1. LaTaO4 (Cmc21, No. 36), Te_{Ta}, 25% Te doping: HSE06 cell parameter a 3.926 Å, cell parameter along the b axis 14.63 Å, lattice parameter c 5.686 Å, mean dopant-site bond length (CN = 6) 2.042 Å, relative variation of the volume per atom -0.633 %